DFT results

Q: What does r2SCAN+rVV10 with HSE06 band edges give for Ga2Te5(100) (I4/m) with a WSi2(110) (I4/mmm) overlayer (remark: this method failed a lab check: a barrier's change between two metals on one substrate)?
A: The n-type Schottky barrier is 1.16 eV and the p-type Schottky barrier is 0.335 eV.

Task: estimate the r2SCAN+rVV10 with HSE06 band edges result for Gd2O3(110) (Ia-3) with a NbN(10-10) (P-6m2) overlayer (remark: this method failed a lab check: a barrier's change between two metals on one substrate; 4f levels left out).
Answer: n-type Schottky barrier 2.21 eV and p-type Schottky barrier 3.18 eV

Task: estimate the r2SCAN+rVV10 with HSE06 band edges result for Im-3m W(100) on I-42d SiO2(110), fit 2 (remark: this method failed a lab check: a barrier's change between two metals on one substrate).
Answer: n-type Schottky barrier 2.78 eV and p-type Schottky barrier 5.05 eV
Experimentally, W on SiO2 (amorphous) has a Schottky barrier for electrons of 3.6 eV (film, 300 K, photoelectric threshold, metal into oxide, internal photoemission).

Task: estimate the r2SCAN with hybrid band edges result for the a-Hf0.9Si0.1O2/4H-SiC heterojunction (remark: a learned potential made the glass; this method failed a lab check: barrier for electrons).
Answer: conduction band offset (Hf0.9Si0.1O2 relative to 4H-SiC) 1.10 eV

Q: What does r2SCAN+rVV10 with HSE06 band edges give for monolayer arsenene on Td-MoTe2 (remark: this method failed a lab check: a barrier's change between two contacts, against spectra)?
A: The n-type Schottky barrier is 1.21 eV and the p-type Schottky barrier is 0.894 eV.

Task: estimate the r2SCAN+rVV10 with HSE06 band edges result for Te(10-10) (P3_121) with a V5Si3(100) (I4/mcm) overlayer (remark: this method failed a lab check: a barrier's change between two metals on one substrate).
Answer: n-type Schottky barrier 0.524 eV and p-type Schottky barrier -0.112 eV

Q: What does r2SCAN+rVV10 with HSE06 band edges give for AlInN2(100) (Pmc2_1) [wurtzite (11-20)] with a Hf5Te4(100) (I4/m) overlayer (remark: this method failed a lab check: a barrier's change between two metals on one substrate)?
A: The n-type Schottky barrier is 0.868 eV and the p-type Schottky barrier is 1.65 eV.

Task: estimate the r2SCAN+rVV10 with HSE06 band edges result for InSb(111)A (F-43m) with a Ti2AlC(0001) (P6_3/mmc) overlayer (remark: this method failed a lab check: a barrier's change between two metals on one substrate).
Answer: n-type Schottky barrier 0.232 eV and p-type Schottky barrier -0.143 eV

Q: What does r2SCAN+rVV10 with HSE06 band edges give for LaAlO3(110) (Pm-3m) with an Ag(111) (Fm-3m) overlayer (remark: this method failed a lab check: a barrier's change between two metals on one substrate)?
A: The n-type Schottky barrier is 1.23 eV and the p-type Schottky barrier is 3.64 eV.

Task: estimate the r2SCAN+rVV10 with HSE06 band edges result for Fm-3m Ag(110) on P4mm BaTiO3(110), fit 2 (remark: this method failed a lab check: a barrier's change between two metals on one substrate).
Answer: n-type Schottky barrier 0.0710 eV and p-type Schottky barrier 3.21 eV

Task: estimate the r2SCAN+rVV10 with HSE06 band edges result for Cu2ZnGeS4(001) (I-42m) with a TmMg(100) (Pm-3m) overlayer (remark: this method failed a lab check: a barrier's change between two metals on one substrate; 4f levels left out).
Answer: n-type Schottky barrier 0.718 eV and p-type Schottky barrier 0.943 eV

Q: What does r2SCAN+rVV10 with HSE06 band edges give for CaGa4O7(110) (C2/c) with a Pt(110) (Fm-3m) overlayer (remark: this method failed a lab check: a barrier's change between two metals on one substrate)?
A: The n-type Schottky barrier is 1.38 eV and the p-type Schottky barrier is 3.10 eV.

Q: What does r2SCAN+rVV10 with HSE06 band edges give for CdSe(11-20) (P6_3mc) with a V3Sn(110) (Pm-3n) overlayer (remark: this method failed a lab check: a barrier's change between two metals on one substrate)?
A: The n-type Schottky barrier is -0.343 eV and the p-type Schottky barrier is 1.80 eV.

Task: estimate the r2SCAN with hybrid band edges result for the a-Ti0.7Nb0.3O2.15/4H-SiC heterojunction (remark: a learned potential made the glass; this method failed a lab check: barrier for electrons).
Answer: conduction band offset (Ti0.7Nb0.3O2.15 relative to 4H-SiC) -0.351 eV

Task: estimate the r2SCAN+rVV10 with HSE06 band edges result for Mg3P2O8(011) (P2_1/c) with a Bi4Se3(0001) (R-3m) overlayer (remark: this method failed a lab check: a barrier's change between two metals on one substrate).
Answer: n-type Schottky barrier 2.77 eV and p-type Schottky barrier 4.48 eV

Task: estimate the r2SCAN+rVV10 with HSE06 band edges result for NaF(100) (Fm-3m) with a TiTe2(0001) (P-3m1) overlayer (remark: this method failed a lab check: a barrier's change between two metals on one substrate).
Answer: n-type Schottky barrier 5.10 eV and p-type Schottky barrier 3.73 eV